Compound, Method, Remark, Density ρ [g/cc], Young's modulus [GPa], Mean number of nearest neighbours around a cation, avg. bond length [Å], Formation energy E_f [eV/atom]
amorphous Ta0.5Bi0.2Pb0.15Ti0.15Ox, r2SCAN+rVV10, a learned potential made the glass, 7.673, 66.8, 5.72, 2.123, -2.64